DFT results

Calculations on Ti4PtZn (P4/mmm, no. 123) with optB88-vdW yield a DOS within ~0.2 eV of EF of 0.741 states/eV per atom.